{"compound": "[ScBr(H2O)5]²⁺ complex in water", "system": "octahedral coordination, spin singlet", "method": "B3LYP-D4/C-PCM with 12 explicit outer waters", "remark": "a species may have a lower form", "average bond distance r(Sc–Br) [Å]": 2.655, "average Sc–OH₂ bond length [Å]": 2.132, "number of hydrogen bonds donated to outer-sphere water molecules": 10, "total number of HBs accepted from the outer solvating waters": 3}